Calculated properties

Compound, Symmetry, Case, Theory, Result
Zr₂GaB, R3̄m, -, HSE06, D(E) averaged from about 0.2 eV below to about 0.2 eV above EF 0.382 states/eV per atom; Fermi-surface average of vF 5.403 10⁵ m/s; isotropic shear modulus μ (Hill approximation) 57.27 GPa; Hill-averaged Young's modulus 146.2 GPa; elastic tensor component C11 228.0 GPa; elastic tensor component C12 59.93 GPa
Sc₂W, I4/mmm, at the lattice parameters of U₂W, AM05, D(E) averaged from about 0.2 eV below to about 0.2 eV above EF 1.231 states/eV per atom; Fermi-surface average of vF 2.570 10⁵ m/s